First-principles data

According to r2SCAN+D3(BJ), Zr₂TiVS₈ (P-3m1, no. 164) has a magnetic moment of 0.08 μB per atom.